NbAlO<sub>4</sub> (F-43m) by SCAN+rVV10 (remark: doubtful) -> hole conductivity effective mass (directional harmonic mean) 2.320 m_e
PtLa<sub>2</sub>CaSr (P4/mmm) by PBEsol (remark: without LO-TO splitting) -> highest-frequency Γ mode without LO–TO splitting 204 cm-1
AgCaAsO<sub>4</sub> (Cmcm) by r2SCAN -> wavenumber of the lowest-lying optical phonon at the Brillouin zone centre (negative if imaginary) 36.80 cm-1
Sn<sub>2</sub>Pb<sub>2</sub>SSe<sub>3</sub> (Pmm2), under uniaxial strain of +1.5% in the [010] direction, other dimensions fixed by PBEsol -> E(ε) − E(0) 2.506 meV/atom, tension-positive uniaxial stress 1.947 GPa
YCa<sub>2</sub>S<sub>3</sub> (P-3m1), under uniaxial strain of -1.5% in the [0001] direction by r2SCAN -> cell length a 3.978 Å, c-axis lattice parameter 9.665 Å, calculated density 3.325 g/cm3, average distance from each atom to its closest neighbor 2.795 Å, shortest bond length from S to its first coordination sphere 2.783 Å, maximum first-shell S–neighbour separation r<sub>max</sub> 2.826 Å
SnAuPd<sub>2</sub> (Fm-3m) by MACE-MPA-0 (machine-learned potential) -> single-crystal elastic constant C11 111.4 GPa, single-crystal elastic constant C12 118.7 GPa, single-crystal elastic constant C44 38.43 GPa
BiK<sub>3</sub>Te<sub>4</sub> (I-43m), constrained to the K<sub>3</sub>SbTe<sub>4</sub> lattice by r2SCAN -> calculated bandgap 0.0 eV
RuV<sub>2</sub>TiN<sub>2</sub> (Imm2) by HSE06 -> calculated bandgap 0.0 eV